{"formula": "FeRuSrGe2", "sg": "I-4m2", "xc": "GGA-PBEsol", "net magnetization [Bohr magnetons per atom]": 0.32}
{"formula": "CrNa2F4(010) surface", "sg": "P21/c", "case": "9.4 Å thick layer", "xc": "r²SCAN+rVV10", "net magnetization [Bohr magnetons per atom]": 0.57}
{"formula": "CoZrC", "sg": "P-62m", "xc": "LDA", "net magnetization [Bohr magnetons per atom]": 0.16}
{"formula": "CdMn3Ge2", "sg": "P6/mmm", "xc": "PBEsol+SOC", "net magnetization [Bohr magnetons per atom]": 1.28}
{"formula": "VZrHfS6", "sg": "Cm", "case": "freestanding sheet, 1 monolayer", "xc": "HSE06+D3(BJ)", "net magnetization [Bohr magnetons per atom]": 0.11}
{"formula": "PuTe2", "sg": "P4/nmm", "xc": "r²SCAN", "net magnetization [Bohr magnetons per atom]": 1.69}
{"formula": "Pd2Pt3Fe4", "sg": "C2/m", "xc": "r²SCAN+SOC", "net magnetization [Bohr magnetons per atom]": 1.62}
{"formula": "In2Pd4Ti3", "sg": "P-3m1", "xc": "r²SCAN+D3(BJ)", "net magnetization [Bohr magnetons per atom]": 0.21}
{"formula": "PuSbTe", "sg": "P4/nmm", "xc": "r²SCAN", "net magnetization [Bohr magnetons per atom]": 1.63}
{"formula": "CrTaC2", "sg": "P4/mmm", "case": "(110) surface, 6.5 Å film", "xc": "HISS", "remark": "doubtful", "net magnetization [Bohr magnetons per atom]": 0.65}
{"formula": "Fe3As(0001) surface", "sg": "P63/mmc", "case": "10.5 Å thick layer", "xc": "GGA-PBEsol", "net magnetization [Bohr magnetons per atom]": 1.57}
{"formula": "Co2Fe8Si", "sg": "C2/m", "xc": "r²SCAN+rVV10", "net magnetization [Bohr magnetons per atom]": 2.20}
{"formula": "Al2V2O7", "sg": "C2/c", "case": "(001) surface, 9.7 Å film", "xc": "LDA+U", "net magnetization [Bohr magnetons per atom]": 0.18}
{"formula": "CoNi", "sg": "C2/m", "case": "(001) surface, 11.3 Å film", "xc": "r²SCAN", "net magnetization [Bohr magnetons per atom]": 1.28}
{"formula": "IrK2O4(001) surface", "sg": "C2/m", "case": "11.6 Å thick layer", "xc": "LDA", "remark": "doubtful: the smearing may have much effect on the result", "net magnetization [Bohr magnetons per atom]": 0.12}
{"formula": "Sn2V(11-20) surface", "sg": "P6422", "case": "11.3 Å thick layer", "xc": "HSE06", "net magnetization [Bohr magnetons per atom]": 0.74}